{"compound": "Ti2TcO6", "space_group": "Pbcn", "method": "r2SCAN meta-GGA", "E_f [eV per atom]": -2.74}
{"compound": "Y2NiSiO6", "space_group": "P21/c", "method": "r²SCAN+U", "E_f [eV per atom]": -3.16}
{"compound": "Nb2InSn", "space_group": "Imm2", "method": "r2SCAN meta-GGA", "E_f [eV per atom]": -0.07}
{"compound": "SrMo2O5", "space_group": "R-3m", "method": "r2SCAN meta-GGA", "E_f [eV per atom]": -2.45}
{"compound": "Ga3Se4", "space_group": "Cc", "method": "r²SCAN+rVV10", "E_f [eV per atom]": -0.63}
{"compound": "HfTaN3", "space_group": "R-3", "method": "r²SCANh", "E_f [eV per atom]": -1.53}
{"compound": "Ni2GaSiS4", "space_group": "I-4", "method": "r²SCAN+rVV10", "E_f [eV per atom]": -0.51}
{"compound": "In2Ge2Te5", "space_group": "P1", "method": "r²SCAN+rVV10", "E_f [eV per atom]": -0.24}